DFT results

compound; space group; system; functional; result
CdSn3Se4; #166; neutral Sn antisite on the Se site (next to 6 Sn), simulation box of 32 atoms; HISS; calculated HOMO-LUMO energy gap ΔEHL 0.000 eV
MgPbF6; R-3; -; evGW0@r2SCAN; calculated HOMO-LUMO energy gap ΔEHL 7.296 eV
SnGe3Si6; Imm2; Ga substituting for Si (site 1 of 6), 1 in 18; GFN1-xTB (tight binding); calculated HOMO-LUMO energy gap ΔEHL 0.000 eV
Ca3AsClBr2; #123; neutral As antisite on the Cl site, simulation box of 28 atoms; DD-RSH-CAM; "calculated HOMO-LUMO energy gap ΔEHL 0.000 eV; M_tot per cell 2 μB; max. atomic spin moment ms 1.001 μB"